First-principles data

DFT-PBEsol run on intermetallic Rb₃Pt₄Tl₄ (I4̄3m) finished: total magnetic moment per atom = 0.00 μB/atom
DFT-r2SCAN run on intermetallic NbFe₇Co₂₄ (Pm3̄m) finished: G-modulus = 69 GPa, elastic modulus (E) = 187 GPa
HSE06, as a correction to r²SCAN+rVV10 run on potassium aluminum telluride (KAlTe₂) (C2/c), (001)-oriented surface, atoms: as cut finished: ionization energy I from DFT-HSE06 = 5.06 eV, EA (HSE06) = 2.21 eV
DFT-r2SCAN run on In8Mo12O47 (P1) finished: volumetric mass density = 3.82 g cm⁻³, cohesive energy Ec = 5.28 eV atom⁻¹
HSE06+D3 run on bismuth indium telluride (Bi₃InTe₆) (R3m) finished: V/N = 31.6 Å³ per atom
RPBE run on molybdenum nitride (Mo₄N₃) (Imm2), (011)-oriented surface (remark: on the first side of (011), next to Mo) finished: RPBE energy barrier for N₂ dissociation from the molecularly adsorbed state = 0.71 eV, RPBE energy of the N₂ dissociation transition state relative to the gas-phase molecule and clean surface = -0.55 eV, DFT-RPBE energy of side-by-side N₂ dissociation products = -2.76 eV
r²SCAN+U run on Mn2Fe(PO4)3 (Pm) finished: heat of formation = -2.28 eV atom⁻¹
DFT-r2SCAN run on Mg2TeS (I-42d), (103) surface finished: surface formation energy = 0.57 J m-2
the study of a defect (r²SCAN+rVV10, along one configuration coordinate) run on BiCoC₃O₃ (I4₁/amd), Pd dopant on a Co site finished: defect luminescence FWHM at room temperature = 0.36 eV, Huang-Rhys factor of the defect = 5.4
DFT-r2SCAN run on CdZn₄Se₄S (Imm2), (010)-oriented surface finished: surface formation energy = 0.40 J m-2
r²SCAN+rVV10 run on molybdenum indium arsenide (MoIn₁₅As₁₆) (Fmm2) finished: V/N = 28.0 Å³ per atom
DFT-r2SCAN run on orthorhombic LiMgN finished: heat of formation = -0.78 eV atom⁻¹
DFT-r2SCAN run on filled skutterudite LaRu4As12 (Im-3) finished: volumetric mass density = 7.67 g cm⁻³, energy relative to the most stable decomposition products = -20 meV per atom, cohesive energy Ec = 4.30 eV atom⁻¹, N(EF) = 0.40 per eV per atom
DFT-r2SCAN run on LaPd2Ga3 (P6/mmm), (11-21) surface finished: surface formation energy = 1.21 J m-2
r²SCAN+rVV10 run on intermetallic La₃Pt₈Ga₃ (Pnnm), (110)-oriented surface finished: electron work function = 4.07 eV
DFT-r2SCAN run on Ba4In2Te2Se5 (P4/mbm) finished: total magnetic moment per atom = 0.00 μB/atom
r²SCAN+rVV10 run on Bi₃Te₂Se₂ (C2/m) finished: elongation of the equilibrium crystal habit = 1.08, flatness of the Wulff polyhedron = 1.09, percentage of total facet area from the dominant form in the equilibrium morphology = 21 %, average surface energy of the equilibrium crystal shape = 0.315 J m-2, nanoparticle formation energy (size 5 nm) = -0.189 eV atom⁻¹, sphericity of the Wulff shape = 0.94
DFT-r2SCAN run on intermetallic LiMgPdAl (F4̄3m) finished: V/N = 15.2 Å³ per atom
r²SCAN+rVV10 run on beryllium cadmium tin arsenide (BeCdSn₂As₄) (I4̄2m) finished: calculated smallest direct band-gap energy Eg,dir = 0.33 eV, calculated band gap in the presence of spin-orbit coupling = 0.23 eV
evGW0 from r²SCAN run on AsS2 (P21) finished: minimum vertical QP gap in eigenvalue-only self-consistent GW with fixed W (evGW0) = 2.51 eV
DFT-r2SCAN run on intermetallic Mn₂Ir (Cmcm), neutral Ir vacancy defect finished: vacancy-induced change in total magnetic moment = 0.25 Bohr magnetons
DFT-HSE06 run on hafnium titanium oxide (Hf₃TiO₈) (I4̄2m) finished: V/N = 10.9 Å³ per atom
DFT-r2SCAN run on iron cobalt phosphide (FeCoP) (Pnma), (112)-oriented surface, slab: large finished: nitrogen adsorption energy calculated with the r²SCAN functional = -0.23 eV
DFT-r2SCAN run on hafnium silicide (Hf₅Si₃) (P6₃/mcm), N interstitial defect finished: binding energy of a single interstitial N atom = 3.91 eV, relaxation volume Ω_rel of an interstitial nitrogen atom = -3.2 Å³, change in total magnetic moment of the cell on adding one N atom = 0.00 Bohr magnetons